DFT results

Sr2PdHO2 (Immm); r2SCAN+rVV10; shear modulus: 58 GPa; E: 146 GPa
Li2Ti3Si3C (P63/mcm); r2SCAN; average volume per atom: 13.2 Å^3/atom